DFT results

| crystal | symmetry | case | theory | result |
|---|---|---|---|---|
| NbCoSi | #62 | (013) slab, nonmagnetic calculation | r2SCAN meta-GGA | electron work function 4.37 eV |
| Ba2WO5 | #62 | - | r2SCAN meta-GGA | magnetic moment 0.00 μB/atom |
| Ba16FeSc7Mo8O48 | #139 | - | r²SCANh | formation energy per atom -3.04 eV/atom |
| Na2Pb(BO3)2 | #148 | (0001) slab | r2SCAN meta-GGA | surface formation energy 0.40 J m-2 |